Calculated properties

We ran DFT (r2SCAN) on the neutral Ga vacancy (Vac_{Ga}) in VMnCo4Ga2 (R-3m, No. 166) (32-atom cell) (remark: doubtful) and found that its mean outward shift of the defect site's first shell of neighbours is -0.062 Å and its largest shift of a host atom is 0.078 Å. We ran DFT (r2SCAN) on a neutral Y-on-Ni antisite defect (YNi) (site 3 of 4) in Y3PtNi8 (Cm, No. 8) (36-atom cell) and found that its mean outward shift of the defect site's first shell of neighbours is 0.130 Å and its largest shift of a host atom is 0.318 Å. We ran DFT (r2SCAN) on a neutral Sc vacancy in MgScGa (P31m) (27-atom cell) and found that its mean outward shift of the defect site's first shell of neighbours is 0.001 Å and its largest shift of a host atom is 0.385 Å. We ran DFT (r2SCAN) on the neutral Pt vacancy (VPt) (next to 10 Ni and 2 Pt) in Pt3Ni5 (Cmmm, No. 65) (32-atom cell) and found that its mean outward shift of the defect site's first shell of neighbours is -0.051 Å and its largest shift of a host atom is 0.111 Å. We ran DFT (r2SCAN) on a neutral Sc-on-Ti antisite defect (ScTi) in Sr4ScTi3O12 (Im-3m, No. 229) (40-atom cell) and found that its mean outward shift of the defect site's first shell of neighbours is 0.076 Å and its largest shift of a host atom is 0.078 Å. We ran DFT-PBEsol on the neutral Co vacancy (VCo) in Ru5Co (R32, No. 155) (24-atom cell) and found that its mean outward shift of the defect site's first shell of neighbours is -0.004 Å and its largest shift of a host atom is 0.017 Å. We ran DFT (r2SCAN) on a neutral Si-on-Sn antisite (next to 3 Ge and 1 Si) in SnGeSi4 (P3m1) (36-atom cell) and found that its mean outward shift of the defect site's first shell of neighbours is -0.178 Å and its largest shift of a host atom is 0.195 Å. We ran DFT (r2SCAN) on a neutral F vacancy in SrGeF6 (R-3) (32-atom cell) (remark: doubtful: the result may have an error that comes from the set-up or the analysis) and found that its mean outward shift of the defect site's first shell of neighbours is -0.155 Å.